Computed values

1. amorphous HfO2 between TiN(001) electrodes, O atom (bonded to 3 Hf at 1.97 to 2.28 Å; 2.5 Å from the defect's centre; 4.2 Å into the amorphous HfO2 from the electrode's outer plane) at an O vacancy (2.2 Å into the amorphous HfO2 from the electrode's outer plane) in a stack: r2SCAN (remark: one small model of the interface; the stack has a lower, rebuilt form; includes a wider rearrangement of the stack; atoms move off their sites) Bader charge of O (ground state) -1.34 e, gain of electrons on the atom with a core hole (in the bands within about 1 eV of the Fermi level) 0.00
2. a-GaZnO (Ga:Zn = 1:5), O atom (bonded to 4 Zn; 2.71 Å from the defect) at an O vacancy with one H 2.4 Å away (charge -1; as H on metal; the missing O was bonded to 4 Zn; the metals nearest to the vacant site are Zn at 1.6 Å, Zn at 1.6 Å, Zn at 1.8 Å, Zn at 2.3 Å and Zn at 3.2 Å): r2SCAN (remark: such values missed their lab check; a learned potential made the glass; the structure isn't a minimum in HSE06; it may ionize in a larger cell; metals trap two of the electrons, and in HSE06 such forms are almost never as stable as charge +1) quadrupole coupling C_Q of ¹⁷O 3.44 MHz, field-gradient asymmetry η 0.67
3. Al(C2H5)2F adsorbed on the Al-terminated Ni2Al3(10-11) surface: RPBE//rev-vdW-DF2 (remark: the same calculation in rev-vdW-DF2 missed its lab check) adsorption energy (negative if bound) -1.03 eV, formation energy (against Al(s), CH4(g), HF(g) and H2(g)) 0.91 eV
4. Mo3Si in Pm-3n, S trapped at a vacancy of Si, S next to 12 Mo, including the vacancy's formation, S taken from H2S with release of H2, removed Si referred to the pure element: PBEsol on rescaled r2SCAN geometries (remark: not checked against measurements) solution energy (without zero-point energy) 2.50 eV, solution energy (with zero-point energy from r2SCAN) 2.40 eV
5. one Br atom on free-standing monolayer h-BN with a four-atom hole (one N and its three neighbours) whose 6 rim atoms each carry one H, translocation transition state: rev-vdW-DF2 on r2SCAN+rVV10 geometries net spin moment 1 μB
6. transition state for the gas-phase protolysis reaction Ti(OH)2Br2 + H2O → Ti(OH)3Br + HBr, singlet pathway: ωB97X-D3(BJ) H-Br distance (forming bond) 1.66 Å, H-Br Mayer bond order (forming bond) 0.59
7. bare (0001)-oriented β-Si3N4 surface, C atom (bonded to H and C, and to Si of the surface) of intact adsorbed dicobalt hexacarbonyl tert-butylacetylene, surface coverage 0.67 nm⁻²: PBEsol ΔSCF on r2SCAN+rVV10 geometries (remark: not checked against measurements; the surface is metastable, as it has a lower form; partly dissociated, with a bond stretched by over 18%; at best metastable, as a reacted form is lower; a bond of the surface opens) core-level C 1s binding-energy shift (relative to C bonded to H, C and 2 Co in gaseous CCTBA) -2.35 eV
8. bare Mo(110) surface, band of the B-Cl stretch of Cl bonded to B and Mo (mixed with the symmetric Mo-B stretch of B bonded to two Cl and three Mo; one mode per cell) at the reacting site after the step BCl3 → BCl2* + Cl*, 1.1 nm² per periodic cell: r2SCAN+rVV10 (remark: not checked against measurements; the product may have lower forms) infrared intensity (per cell, field normal to the surface) 23 km/mol
9. perovskite SrZrO3:Sn (6 Sn_Zr per 8 f.u.), single SQS, zero stress, space group P21/m, pseudocubic axes a ≤ b ≤ c: PBEsol (remark: the same calculation in PBEsol on the r2SCAN+rVV10 structure missed its lab check) optical permittivity along a 4.47, optical permittivity along b 4.43, optical permittivity along c 4.47
10. amorphous Ga2O3, reaction Ga-O + HF → Ga-F + H-O of one molecule with one Ga-O bond, at one 1.9 Å bond picked as typical, with the attacked Ga bonded to 4 O, and the leaving O to 3 Ga at angles of 101° and 137° to the bond, in the product: r2SCAN+rVV10 (remark: a learned potential made the glass; other bonds change too; the molecule falls apart with no barrier) distance from the attacked Ga to the leaving O 3.18 Å, distance from the attacked Ga to the molecule's F 2.05 Å, distance from the molecule's F to the transferred H 2.23 Å, distance from the leaving O to the transferred H 1.00 Å
11. V_O+H near the SiO2/Si0.75Ge0.25(001) interface, with the Si0.75Ge0.25 strained to Si, d_int = 0.3 Å (in Si0.75Ge0.25, from interface #1): HISS (remark: one site in one model; not checked against measurements) binding energy (positive if bound) relative to a free H atom (charge 0 before and after) 1.79 eV, binding energy (positive if bound) relative to a free H atom (Fermi level at the VBM of Si0.75Ge0.25) 2.47 eV, binding energy (positive if bound) relative to a free H atom (Fermi level at mid-gap of Si0.75Ge0.25) 1.88 eV, binding energy (positive if bound) relative to a free H atom (Fermi level at the CBM of Si0.75Ge0.25) 1.94 eV
12. the reaction Ir(MeCp)(cod)* → Ir(cyclo[C(CH2)CHCHCHCH])(cod)* + H* on Ir(111) precovered with 7.4 O per nm², 1.61 nm² cell, cod: 1,5-cyclooctadiene: harmonic transition-state theory on optB88-vdW//rev-vdW-DF2 (remark: the same calculation in rev-vdW-DF2 missed its lab check on clean surfaces' barriers; includes a transfer of charge that depends on the cell, and is probably overstated; may be too fast, as any rise to the separated fragments isn't counted) log10 of the forward rate constant in s⁻¹ (200 °C) -0.1, log10 of the forward rate constant in s⁻¹ (300 °C) 1.9, log10 of the forward rate constant in s⁻¹ (400 °C) 3.4
13. wurtzite AlN, O-Ca pair (O_{N}–Ca_{Al}), charge state +1, total spin 1/2, approximate point group C1: PBEsol on HSE06 geometries net spin on all the Al atoms 0.02 electrons, net spin on all the Ca atoms 0.05 electrons, net spin on all the N atoms 0.94 electrons, net spin on all the O atoms 0.00 electrons
14. In-Ga-Zn oxide (amorphous, 1:2:1 metal atomic ratio), In atom (bonded to 4 O; to 5 O without the defect; 2.87 Å from the defect) at an O vacancy (charge 0; the missing O was bonded to 1 In, 1 Ga and 1 Zn; nearest metals Ga at 1.7 Å, Zn at 1.7 Å, In at 2.9 Å, Ga at 3.1 Å and Ga at 3.2 Å): HSE06 on r2SCAN geometries (remark: such values missed their lab check, which had only other elements; a learned potential made the glass; includes a lasting rearrangement of the glass; the sign means little, as η is near 1) quadrupole coupling C_Q of ¹¹⁵In 189 MHz
15. amorphous In-Ga-Zn oxide (In:Ga:Zn = 3:2:1), O atom (bonded to 4 In; 2.54 Å from the defect) at an O vacancy (charge +2; the missing O was bonded to 4 In; nearest metals In at 2.3 Å, In at 2.5 Å, In at 2.6 Å, In at 2.9 Å and In at 3.2 Å): LAK on r2SCAN geometries (remark: such values missed their lab check; a learned potential made the glass) quadrupole coupling C_Q of ¹⁷O -1.07 MHz
16. the reaction CH3CH2I* → C2H5* + I* on Ru(0001) precovered with 5.9 Cl per nm², 1.02 nm² cell: harmonic transition-state theory on r2SCAN+rVV10//rev-vdW-DF2 (remark: the same calculation in rev-vdW-DF2 missed its lab check on clean surfaces' barriers) log10 of the forward rate constant in s⁻¹ (200 °C) 1.7, log10 of the forward rate constant in s⁻¹ (300 °C) 3.6, log10 of the forward rate constant in s⁻¹ (400 °C) 5.0, log10 of the backward rate constant in s⁻¹ (300 °C, per site at unit coverages) -4.2
17. anatase TiO2, Ti-site Ni (Ni_{Ti}), charge +1, spin 1/2, about Cs symmetry, nucleus: O with 3 Ti at 1.92 to 2.00 Å, 2.74 Å from the atom with the most spin, mean of 2 alike: DD-PBE0 on HSE06 geometries (remark: a lower, rearranged state exists) isotropic ¹⁷O hyperfine coupling a -6.88 MHz, axial ¹⁷O hyperfine coupling b (A∥ = a + 2b) -6.17 MHz, quadrupole coupling eQVzz/h of ¹⁷O -1.13 MHz, net spin on the atom (in its Voronoi cell) 0.035 electrons
18. bare bixbyite Sc2O3(111), reaction Sc* + Ga(CH3)3(g) → [1 Ga in Sc's place]* + Sc(CH3)3(g) at a top Sc atom (originally bonded to 5 O), 1.67 nm² cell: r2SCAN+rVV10 (remark: not checked against measurements) reaction energy of the conversion 5.27 eV
19. Zn at the Σ11 (332)[1-10] symmetric tilt grain boundary in fcc Cu, one solute atom per 1.20 nm²: RPBE (remark: only its sign in r2SCAN was checked against measurements) Rice-Wang change in the work of separation per solute atom (negative if embrittling) (solute at its most stable site on either fracture surface) -0.11 eV
20. rhombohedral GaInZnO4 in R3m, rhombohedral, In-site Y (Y_{In}), ordered host, 1×10²⁰ defects per cm³ in charge state 0: PBEsol (partly with r2SCAN force constants) + T-matrix and Boltzmann transport (remark: the same calculation in r2SCAN missed its lab check; the real, disordered material conducts heat much less well) mean phonon-defect scattering rate from the force-constant change alone (2 THz) 1.2 ns⁻¹, mean phonon-defect scattering rate from the force-constant change alone (3 THz) 9.7 ns⁻¹
21. surface step Hf(N(CH3)2)2(NH3)* → Hf(N(CH3)2)2* + NH3*, HfN(100), Hf/N termination: harmonic transition-state theory on RPBE//rev-vdW-DF2 (remark: only an estimate, as no saddle converged) log10 of the forward rate constant in s⁻¹ (200 °C) 3.9, log10 of the forward rate constant in s⁻¹ (300 °C) 5.5, log10 of the forward rate constant in s⁻¹ (400 °C) 6.6, log10 of the backward rate constant in s⁻¹ (300 °C, per site at unit coverages) 5.3
22. bare monoclinic-phase HfO2 (001) substrate, surface Hf atom (bonded to 5 O, and to F of the adsorbate; 0.9 Å below the adsorbate-free surface's top heavy atom; Hf-O 1.92 to 2.41 Å, Hf-adsorbate F 2.08 Å) beside reacted hexafluorobutadiene (split into C4F4 (on Hf and O) and 2 × F (on Hf)), surface coverage 0.95 nm⁻²: HSE06 ΔSCF on r2SCAN+rVV10 geometries (remark: its lab check passed, but had no case like this; the surface is metastable, as it has a lower form; other products may be lower; less sure for a transition metal in a compound) core-level Hf 4f7/2 binding-energy shift (relative to the substrate's own line) 0.35 eV
23. pristine Si(100) in the p(2×2) buckled-dimer reconstruction after an uptake of 8.5 Br atoms nm⁻², recoil ejection of SiBr3 from the surface, 2.623 eV center-of-mass recoil of SiBr3 along the outward normal, with its Si atom 1.48 Å below the highest atom and 1 Si-Si bond to the substrate, cell area 1.18 nm², T = 0 K, one trajectory: r2SCAN molecular dynamics (remark: may be off, as the trajectory didn't conserve energy well) largest displacement in the slab (as the SiBr3 comes clear) 1.14 Å
24. the reaction CO2* → CO* + O* on Al/Co-terminated CoAl(110) precovered with 6.6 CO per nm², 0.91 nm² cell: harmonic transition-state theory on RPBE//rev-vdW-DF2 (remark: the layer rearranges into a higher form than its reference, and a lower one may exist; the reactant is unbound in this method, so this means little) log10 of the forward rate constant in s⁻¹ (200 °C) 10.5, log10 of the forward rate constant in s⁻¹ (300 °C) 11.0, log10 of the forward rate constant in s⁻¹ (400 °C) 11.3